Calculated properties

WC gives MgCdB₄ (space group Pmmm) (remark: doubtful: it includes the strain energy of another functional's geometry) an E_mix (ref. MgB₂ and CdB₂, both P6/mmm) of -1.131 meV atom⁻¹. WC gives Mg₃CdB₈ (space group P6/mmm) (remark: doubtful: it includes the strain energy of another functional's geometry) an E_mix (ref. MgB₂ and CdB₂, both P6/mmm) of -1.521 meV atom⁻¹.